DFT results

We ran HSE06 on Si on the N site (Si_N) in a-Si0.4N0.4O0.2 (site average) (remark: this method failed its lab check in oxides; a learned potential made the glass) and found that its (+1/−1) thermodynamic transition level above the valence band edge is 1.91 eV and its (+1/−1) thermodynamic transition level below the conduction band edge is 2.77 eV.

When a-SiOxNy (N/(N+O) = 0.77) is calculated with r2SCAN+rVV10 (remark: a learned potential made the glass), the mean Born charge of N is -2.35 e, the mean Born charge of O is -2.01 e and the mean Born charge of Si is 3.28 e.

We ran r2SCAN+rVV10 on a-SiO2-Y2O3-B2O3 (24.1 mol% Y2O3 and 13.8 mol% B2O3, balance SiO2) (remark: a learned potential made the glass) and found that its specific heat capacity in the harmonic approximation at 500 K is 0.749 J/(g K) and its specific heat capacity in the harmonic approximation at 600 K is 0.792 J/(g K).

We ran r2SCAN+rVV10 on a-As21Sb46Se33 (remark: a learned potential made the glass) and found that its mass density (ρ) is 5.52 g cm⁻³.